Relaxed structures from a DFT study of S on O's site next to a vacancy of O in ZnO (P63mc)

They can include metastable forms and reference structures, such as a clean host or a free molecule. Learned potentials proposed many of the starting structures, and made any amorphous part.

A periodic cell (O68SZn70, charge +1, net moment 1 μB), relaxed in HSE06:
139
Lattice="0 11.2078 -5.2115 8.0885 -8.4059 -5.2115 -8.0885 -8.4059 -5.2115" pbc="T T T"
O -0.002 -9.36 -13.647
Zn -0.026 -7.511 -12.988
Zn 1.852 -4.808 -13.039
Zn -1.708 -4.695 -13.022
Zn -3.26 -1.858 -13.027
Zn -0.031 -1.771 -13.018
Zn 3.252 -1.827 -12.988
O -1.641 -10.224 -11.05
O -3.226 -7.451 -11.077
O -1.598 -4.673 -11.089
O 1.623 -4.674 -11.115
O -3.211 -1.899 -11.06
O 0.001 -1.884 -11.085
O 1.611 0.915 -11.057
O -0.069 -12.996 -11.022
O 1.615 -10.28 -11.04
O -0.004 -7.477 -11.027
O 3.241 -7.483 -11.026
O 3.23 -1.863 -11.027
O -4.818 0.856 -11.048
O -1.619 0.926 -11.049
O 4.854 0.939 -11.041
Zn 1.623 -12.153 -10.437
Zn -1.698 -12.065 -10.43
Zn 0.001 -9.349 -10.415
Zn -1.616 -6.542 -10.415
Zn 1.619 -6.547 -10.43
Zn -3.224 -3.752 -10.417
Zn 0.016 -3.747 -10.446
Zn 3.244 -3.735 -10.43
Zn -4.829 -1.006 -10.416
Zn -1.621 -0.937 -10.427
Zn 1.613 -0.938 -10.411
Zn 4.856 -0.929 -10.424
Zn -3.241 1.867 -10.423
Zn 0.001 1.862 -10.429
Zn 3.224 1.858 -10.432
Zn 6.481 1.867 -10.44
Zn -0.302 -14.769 -10.297
Zn -6.473 1.588 -10.339
O -4.837 -6.525 -8.489
O 1.613 -6.533 -8.461
O 0.005 -3.74 -8.478
O 3.225 -3.735 -8.46
O -1.612 -0.942 -8.46
O 3.238 1.874 -8.45
O 6.499 1.892 -8.453
O -1.591 4.676 -8.452
O 1.621 4.682 -8.457
O 4.843 4.682 -8.458
O 1.606 -12.178 -8.449
O -1.642 -12.13 -8.448
O -0.003 -9.356 -8.439
O 3.231 -9.357 -8.438
O -3.254 -9.327 -8.443
O -1.615 -6.537 -8.448
O 4.841 -6.542 -8.428
O -6.474 -3.758 -8.424
O -3.219 -3.75 -8.45
O 6.459 -3.737 -8.429
O -4.843 -0.978 -8.44
O 1.611 -0.935 -8.443
O 4.855 -0.924 -8.449
O -6.454 1.773 -8.372
O -3.238 1.862 -8.443
O 0.004 1.87 -8.449
O -4.767 4.701 -8.371
Zn -4.866 -10.27 -7.817
Zn 1.616 -10.28 -7.819
Zn 4.865 -10.258 -7.807
Zn -1.64 -10.243 -7.809
Zn -3.24 -7.459 -7.817
Zn 0.003 -7.478 -7.833
Zn 3.219 -7.482 -7.832
Zn -4.841 -4.675 -7.814
Zn -1.601 -4.674 -7.816
Zn 1.615 -4.671 -7.823
Zn 4.835 -4.67 -7.824
Zn -6.473 -1.886 -7.807
Zn -3.213 -1.89 -7.811
Zn -0.002 -1.88 -7.826
Zn 3.238 -1.868 -7.835
Zn 6.458 -1.87 -7.814
Zn -4.794 0.86 -7.778
Zn -1.608 0.922 -7.834
Zn 1.619 0.934 -7.825
Zn 4.855 0.936 -7.839
Zn -3.149 3.712 -7.78
Zn 0.019 3.738 -7.823
Zn 3.212 3.738 -7.824
Zn -1.613 6.539 -7.814
Zn 1.612 6.54 -7.809
O 0.02 -7.488 -5.858
O 3.191 -7.489 -5.855
O 1.609 -4.664 -5.85
O -0.009 -1.87 -5.853
O 3.238 -1.859 -5.858
O -1.624 0.935 -5.858
O 3.243 3.75 -5.852
O -3.162 -7.472 -5.838
O 6.374 -7.455 -5.814
O -1.603 -4.663 -5.84
O 4.82 -4.654 -5.841
O -4.8 -4.596 -5.834
O -3.216 -1.835 -5.838
O 1.617 0.942 -5.842
O -3.234 3.715 -5.816
O 0.001 3.749 -5.849
O -1.645 6.505 -5.84
O 1.618 6.516 -5.83
O -0.039 9.255 -5.834
S -6.531 -7.44 -5.701
Zn 1.613 -0.943 -5.256
Zn -0.018 1.881 -5.258
Zn 3.246 1.881 -5.253
Zn -1.554 -6.529 -5.216
Zn 1.603 -6.527 -5.221
Zn 4.75 -6.516 -5.229
Zn -3.182 -3.68 -5.199
Zn 0.007 -3.726 -5.205
Zn 3.207 -3.715 -5.213
Zn -4.853 -0.95 -5.203
Zn -1.601 -0.914 -5.2
Zn 4.828 -0.899 -5.213
Zn -3.23 1.851 -5.19
Zn -1.62 4.652 -5.192
Zn 1.62 4.652 -5.195
Zn -0.026 7.395 -5.202
Zn -4.617 -6.399 -5.127
O 1.613 -0.951 -3.278
O -0.039 1.891 -3.282
O -3.226 -3.721 -3.223
O 0 -3.735 -3.231
O 3.224 -3.732 -3.236
O -1.606 -0.919 -3.217
Zn 1.602 0.945 -2.793
Zn 0.007 -1.87 -2.604
Zn -1.621 0.948 -2.597
Zn -0.014 3.733 -2.596

A periodic cell (O68SZn70, charge +2), relaxed in HSE06:
139
Lattice="0 11.2078 -5.2115 8.0885 -8.4059 -5.2115 -8.0885 -8.4059 -5.2115" pbc="T T T"
O 0.004 -9.371 -13.654
O -0.048 -3.697 -13.609
Zn 1.594 -4.666 -13.073
Zn 0.001 -7.498 -13.009
Zn -1.637 -4.688 -12.992
Zn -3.229 -1.881 -13.001
Zn 3.232 -1.865 -13.009
Zn -0.008 -1.828 -12.984
O -1.624 -10.24 -11.061
O -3.193 -7.479 -11.093
O 1.613 -4.671 -11.09
O -4.84 0.886 -11.069
O 4.863 0.947 -11.069
O -0.066 -12.956 -10.986
O 1.616 -10.281 -11.05
O 0.014 -7.488 -11.047
O 3.235 -7.476 -11.038
O -1.622 -4.682 -11.033
O -3.225 -1.879 -11.038
O -0.001 -1.858 -11.022
O 3.235 -1.869 -11.042
O 1.613 0.942 -11.008
O -1.618 0.957 -11.008
Zn 3.221 -3.746 -10.451
Zn 4.853 -0.93 -10.456
Zn 1.646 -12.125 -10.361
Zn 0.006 -9.343 -10.405
Zn -1.589 -6.547 -10.423
Zn 1.612 -6.525 -10.443
Zn -3.222 -3.736 -10.41
Zn 0.004 -3.741 -10.446
Zn -4.839 -0.972 -10.417
Zn -1.624 -0.927 -10.429
Zn 1.622 -0.939 -10.422
Zn -6.485 1.686 -10.379
Zn 6.489 1.838 -10.395
Zn -3.262 1.883 -10.435
Zn 0.001 1.87 -10.371
Zn 3.247 1.876 -10.438
Zn -0.28 -14.777 -10.317
Zn -1.712 -12.049 -10.346
O -4.726 -6.483 -8.581
O -1.573 -6.529 -8.45
O 1.606 -6.524 -8.464
O 4.851 -6.53 -8.453
O 3.243 -3.756 -8.472
O 0.004 -3.739 -8.471
O -1.629 -0.938 -8.451
O 4.848 -0.922 -8.484
O -3.26 1.881 -8.455
O -1.634 4.672 -8.456
O 1.62 4.682 -8.466
O -1.635 -12.109 -8.395
O 1.618 -12.128 -8.405
O -3.25 -9.326 -8.441
O 0.003 -9.342 -8.429
O 3.243 -9.337 -8.432
O -6.459 -3.746 -8.443
O -3.233 -3.732 -8.438
O 6.457 -3.734 -8.449
O -4.839 -0.926 -8.444
O 1.625 -0.949 -8.434
O -6.478 1.845 -8.432
O 3.257 1.884 -8.449
O 6.497 1.866 -8.442
O -4.852 4.68 -8.429
O 4.856 4.67 -8.429
O 0.007 1.867 -8.334
Zn -0.015 -1.883 -7.867
Zn 3.258 -1.894 -7.867
Zn -1.68 0.911 -7.879
Zn 1.681 0.905 -7.88
Zn 4.877 0.934 -7.851
Zn -0.003 3.803 -7.871
Zn -4.81 -10.357 -7.825
Zn 1.615 -10.26 -7.779
Zn 4.832 -10.322 -7.829
Zn -1.616 -10.24 -7.774
Zn -3.149 -7.458 -7.82
Zn 0.019 -7.476 -7.805
Zn 3.175 -7.465 -7.836
Zn -4.829 -4.67 -7.801
Zn -1.605 -4.662 -7.833
Zn 1.612 -4.659 -7.838
Zn 4.836 -4.663 -7.801
Zn -3.234 -1.875 -7.81
Zn -6.434 -1.824 -7.806
Zn 6.435 -1.816 -7.818
Zn -4.855 0.936 -7.798
Zn -3.241 3.738 -7.812
Zn 3.228 3.757 -7.838
Zn -1.618 6.536 -7.827
Zn 1.615 6.542 -7.82
Zn 6.107 -7.69 -7.66
S -6.601 -7.407 -6.033
O -3.203 -7.459 -5.853
O 3.207 -7.471 -5.863
O -1.616 -4.669 -5.853
O 1.614 -4.663 -5.861
O -0.028 -1.885 -5.886
O 3.28 -1.889 -5.891
O 3.235 3.775 -5.868
O -1.632 6.513 -5.851
O -0.034 9.268 -5.854
O 0.006 -7.489 -5.821
O 6.35 -7.472 -5.798
O 4.851 -4.663 -5.835
O -4.831 -4.606 -5.838
O -3.235 -1.841 -5.833
O -1.629 0.931 -5.845
O 1.658 0.917 -5.809
Zn 0.013 1.865 -5.759
O -3.236 3.724 -5.839
O 0.002 3.755 -5.841
O 1.619 6.53 -5.841
Zn 1.625 -1.025 -5.363
Zn 3.32 1.915 -5.344
Zn -1.592 -6.526 -5.223
Zn 1.604 -6.521 -5.233
Zn 4.744 -6.5 -5.164
Zn -4.72 -6.438 -5.164
Zn -3.2 -3.702 -5.221
Zn -0.002 -3.744 -5.227
Zn 3.219 -3.737 -5.225
Zn -4.862 -0.934 -5.203
Zn -1.609 -0.942 -5.237
Zn 4.847 -0.914 -5.213
Zn -3.251 1.871 -5.226
Zn -1.641 4.664 -5.223
Zn 1.631 4.676 -5.219
Zn -0.018 7.414 -5.21
O 1.641 -1.081 -3.383
O -0.003 -3.751 -3.25
O 3.247 -3.782 -3.253
O -3.237 -3.751 -3.243
O -1.595 -0.945 -3.245
Zn 2.028 0.691 -2.942
Zn 0.018 -1.9 -2.607
Zn -0.002 4.173 -2.426

A periodic cell (O68SZn70, charge +1, net moment 1 μB), relaxed in HSE06:
139
Lattice="0 11.2078 -5.2115 8.0885 -8.4059 -5.2115 -8.0885 -8.4059 -5.2115" pbc="T T T"
O 0.002 -9.364 -13.656
O -0.045 -3.702 -13.591
Zn 1.608 -4.668 -13.075
Zn -0.011 -7.494 -13.012
Zn -1.646 -4.685 -12.997
Zn -3.238 -1.864 -13.023
Zn -0.008 -1.827 -12.986
Zn 3.237 -1.846 -13.012
O 1.618 -10.281 -11.05
O -1.625 -10.245 -11.061
O -3.205 -7.478 -11.096
O 1.615 -4.672 -11.087
O -3.217 -1.883 -11.051
O -4.831 0.873 -11.062
O 4.861 0.943 -11.057
O -0.057 -12.996 -11.044
O 0.006 -7.482 -11.045
O 3.24 -7.479 -11.04
O -1.621 -4.685 -11.034
O 0 -1.857 -11.02
O 3.232 -1.862 -11.041
O -1.621 0.946 -11.04
O 1.618 0.934 -11.042
Zn 3.223 -3.741 -10.451
Zn -1.681 -12.075 -10.393
Zn 1.627 -12.143 -10.405
Zn 0.005 -9.345 -10.417
Zn -1.604 -6.55 -10.417
Zn 1.617 -6.53 -10.443
Zn -3.223 -3.739 -10.414
Zn 0.004 -3.742 -10.446
Zn -4.836 -0.983 -10.422
Zn -1.624 -0.922 -10.422
Zn 1.621 -0.929 -10.413
Zn 4.858 -0.931 -10.449
Zn -6.478 1.659 -10.366
Zn -3.251 1.874 -10.429
Zn 0 1.868 -10.418
Zn 3.237 1.867 -10.432
Zn 6.488 1.863 -10.427
Zn -0.239 -14.802 -10.31
O -4.808 -6.506 -8.562
O 1.618 -6.534 -8.462
O 0.001 -3.745 -8.465
O 3.237 -3.748 -8.47
O 4.863 -0.939 -8.474
O 6.488 1.872 -8.458
O 1.611 4.675 -8.454
O -1.628 -12.121 -8.428
O 1.615 -12.138 -8.436
O -3.251 -9.328 -8.45
O 0 -9.343 -8.441
O 3.244 -9.34 -8.44
O -1.614 -6.542 -8.444
O 4.867 -6.536 -8.448
O -6.47 -3.763 -8.443
O 6.471 -3.755 -8.45
O -3.232 -3.734 -8.441
O -4.852 -0.946 -8.445
O -1.626 -0.925 -8.444
O 1.622 -0.933 -8.43
O -6.472 1.835 -8.415
O -3.242 1.867 -8.446
O 0.004 1.869 -8.425
O 3.241 1.871 -8.445
O -4.833 4.689 -8.412
O -1.614 4.665 -8.446
O 4.852 4.677 -8.449
Zn -0.012 -1.881 -7.86
Zn 3.252 -1.881 -7.86
Zn 4.87 0.927 -7.858
Zn -4.856 -10.281 -7.828
Zn 1.618 -10.267 -7.809
Zn 4.856 -10.277 -7.819
Zn -1.627 -10.249 -7.804
Zn -3.233 -7.463 -7.822
Zn 0.005 -7.472 -7.826
Zn 3.213 -7.472 -7.83
Zn -4.834 -4.682 -7.812
Zn -1.611 -4.673 -7.826
Zn 1.615 -4.669 -7.833
Zn 4.837 -4.666 -7.813
Zn -6.459 -1.865 -7.811
Zn -3.231 -1.871 -7.814
Zn 6.46 -1.86 -7.82
Zn -4.842 0.918 -7.801
Zn -1.626 0.935 -7.835
Zn 1.628 0.934 -7.838
Zn -3.226 3.728 -7.81
Zn 0.003 3.745 -7.828
Zn 3.231 3.75 -7.845
Zn -1.613 6.534 -7.829
Zn 1.617 6.54 -7.821
S -6.543 -7.435 -5.974
O 3.209 -7.477 -5.855
O 1.619 -4.667 -5.854
O -0.019 -1.884 -5.881
O 3.266 -1.882 -5.884
O 3.243 3.765 -5.872
O -1.632 6.506 -5.851
O -0.034 9.264 -5.853
O -3.183 -7.465 -5.846
O 0.015 -7.482 -5.847
O 6.384 -7.46 -5.846
O -1.612 -4.67 -5.845
O 4.844 -4.661 -5.841
O -4.816 -4.602 -5.841
O -3.224 -1.836 -5.836
O -1.606 0.946 -5.828
O 1.629 0.934 -5.815
O -3.239 3.723 -5.837
O 0.002 3.726 -5.824
O 1.617 6.52 -5.839
Zn 1.624 -0.998 -5.332
Zn 0.004 1.868 -5.306
Zn 3.299 1.9 -5.321
Zn -1.575 -6.533 -5.215
Zn 1.607 -6.529 -5.222
Zn 4.775 -6.516 -5.201
Zn -4.685 -6.428 -5.152
Zn -3.195 -3.692 -5.212
Zn 0.004 -3.741 -5.223
Zn 3.223 -3.732 -5.216
Zn -4.859 -0.94 -5.207
Zn -1.6 -0.931 -5.228
Zn 4.845 -0.917 -5.217
Zn -3.245 1.866 -5.219
Zn -1.635 4.655 -5.222
Zn 1.631 4.661 -5.219
Zn -0.019 7.411 -5.21
O 1.617 -0.99 -3.358
O -3.227 -3.728 -3.232
O 0.001 -3.742 -3.246
O 3.233 -3.741 -3.241
O -1.591 -0.921 -3.238
Zn 1.663 0.906 -3.003
Zn 0.024 -1.881 -2.613
Zn -1.724 0.871 -2.563
Zn -0.001 3.873 -2.549

A periodic cell (O68SZn70), relaxed in HSE06:
139
Lattice="0 11.2078 -5.2115 8.0885 -8.4059 -5.2115 -8.0885 -8.4059 -5.2115" pbc="T T T"
O -0.002 -9.348 -13.639
Zn -1.48 -4.554 -13.079
Zn 1.559 -4.636 -13.107
Zn -0.036 -2.046 -13.078
Zn -0.026 -7.484 -12.997
Zn -3.242 -1.871 -13.031
Zn 3.23 -1.838 -13
O -3.219 -7.465 -11.078
O -1.598 -4.666 -11.098
O 1.606 -4.663 -11.115
O -3.223 -1.893 -11.054
O -0.002 -1.891 -11.096
O 1.616 0.922 -11.054
O -0.06 -13.059 -11.001
O -1.631 -10.253 -11.042
O 1.612 -10.298 -11.031
O -0.001 -7.482 -11.028
O 3.237 -7.484 -11.024
O 3.238 -1.858 -11.029
O -4.827 0.86 -11.048
O -1.621 0.934 -11.048
O 4.869 0.95 -11.037
Zn 3.227 -3.742 -10.453
Zn -1.61 -0.942 -10.457
Zn 1.605 -12.178 -10.415
Zn -1.666 -12.103 -10.406
Zn 0.001 -9.351 -10.413
Zn -1.614 -6.525 -10.438
Zn 1.618 -6.525 -10.449
Zn -3.217 -3.757 -10.438
Zn 0.006 -3.742 -10.425
Zn -4.836 -0.998 -10.406
Zn 1.599 -0.945 -10.441
Zn 4.859 -0.921 -10.422
Zn -3.247 1.87 -10.433
Zn 0.001 1.867 -10.439
Zn 3.232 1.863 -10.435
Zn 6.495 1.894 -10.418
Zn -6.471 1.633 -10.333
Zn -0.237 -14.807 -10.056
O -4.822 -6.523 -8.516
O -1.613 -6.532 -8.457
O 1.621 -6.531 -8.465
O -3.229 -3.739 -8.455
O 0.002 -3.741 -8.457
O 3.233 -3.735 -8.469
O -1.619 -0.941 -8.475
O 1.611 -0.938 -8.457
O -3.25 1.867 -8.453
O -0.002 1.872 -8.455
O 3.239 1.873 -8.453
O 1.626 4.675 -8.456
O -1.611 -12.157 -8.425
O 1.569 -12.203 -8.429
O 3.22 -9.367 -8.432
O -3.242 -9.341 -8.442
O -0.003 -9.349 -8.437
O 4.855 -6.551 -8.424
O -6.483 -3.762 -8.418
O 6.471 -3.743 -8.423
O -4.861 -0.946 -8.427
O 4.867 -0.909 -8.445
O -6.479 1.849 -8.371
O 6.505 1.938 -8.434
O -4.841 4.688 -8.374
O -1.624 4.669 -8.449
O 4.876 4.666 -8.437
Zn 3.247 -1.862 -7.853
Zn -1.625 0.926 -7.854
Zn -4.863 -10.274 -7.818
Zn -1.62 -10.284 -7.815
Zn 1.596 -10.319 -7.823
Zn 4.865 -10.255 -7.803
Zn -3.235 -7.466 -7.827
Zn 0.006 -7.472 -7.84
Zn 3.225 -7.487 -7.832
Zn -4.845 -4.68 -7.814
Zn -1.616 -4.671 -7.817
Zn 1.623 -4.668 -7.825
Zn 4.842 -4.675 -7.819
Zn -6.477 -1.889 -7.799
Zn -3.227 -1.873 -7.82
Zn -0.01 -1.871 -7.835
Zn 6.462 -1.875 -7.806
Zn -4.84 0.92 -7.783
Zn 1.62 0.934 -7.844
Zn 4.883 0.973 -7.845
Zn -3.222 3.719 -7.788
Zn 0.007 3.745 -7.836
Zn 3.25 3.743 -7.83
Zn -1.621 6.534 -7.811
Zn 1.616 6.535 -7.806
O 0.023 -7.476 -5.857
O 3.215 -7.479 -5.851
O -0.017 -1.87 -5.859
O 3.246 -1.866 -5.872
O -1.633 0.931 -5.877
O 1.617 0.937 -5.856
O -0.003 3.755 -5.863
O 3.235 3.751 -5.854
O -3.166 -7.467 -5.846
S -6.54 -7.433 -5.798
O 6.432 -7.432 -5.793
O -1.608 -4.661 -5.838
O 1.613 -4.661 -5.848
O 4.828 -4.659 -5.838
O -4.804 -4.604 -5.832
O -3.22 -1.835 -5.839
O -3.235 3.714 -5.817
O -1.641 6.507 -5.835
O 1.615 6.515 -5.825
O -0.034 9.261 -5.83
Zn 1.616 -0.953 -5.28
Zn -0.025 1.882 -5.289
Zn 3.254 1.879 -5.277
Zn -1.563 -6.529 -5.214
Zn 1.62 -6.528 -5.221
Zn 4.797 -6.524 -5.206
Zn -3.194 -3.683 -5.198
Zn 0.006 -3.726 -5.206
Zn 3.22 -3.72 -5.212
Zn -4.861 -0.951 -5.201
Zn -1.606 -0.91 -5.196
Zn 4.84 -0.913 -5.215
Zn -3.231 1.849 -5.187
Zn -1.622 4.649 -5.188
Zn 1.614 4.648 -5.19
Zn -0.024 7.406 -5.195
Zn -4.65 -6.423 -5.125
O 1.617 -0.97 -3.306
O -0.04 1.89 -3.325
O -3.235 -3.722 -3.218
O -0.003 -3.741 -3.229
O 3.23 -3.74 -3.234
O -1.604 -0.912 -3.213
Zn 1.606 0.94 -2.855
Zn 0.01 -1.868 -2.598
Zn -1.592 0.959 -2.559
Zn -0.012 3.7 -2.557
